Calculated properties

Compound & Space group & Theory & Result \\
\hline
AuLa$_{2}$C$_{2}$ & #15 & DFT (r2SCAN) & mean Bader charge (La) 1.67 e; mean Bader charge (Au) -1.19 e; mean Bader charge (C) -1.07 e \\
VK$_{2}$CsF$_{6}$ & #14 & r2SCAN+U & mean Bader charge (Cs) 0.93 e; mean Bader charge (K) 0.90 e; mean Bader charge (V) 2.12 e; mean Bader charge (F) -0.81 e \\